Computed values

r2SCAN meta-GGA gives Ga3LaMg9 (#12) an energy width ΔE of the hyperbolic window of 0.00 eV and an average interband contribution to Im(ε) in the 800–2500 nm range of 64.

r2SCAN meta-GGA predicts that Fr2O7S2 (#2) has a 3p orbital population per S atom (occupied states) of 1.3, a VBM-referenced center of mass of the occupied S 3p partial DOS of -6.04 eV, a 2p orbital population per O atom (occupied states) of 4.9 and a VBM-referenced center of mass of the occupied O 2p partial DOS of -2.67 eV.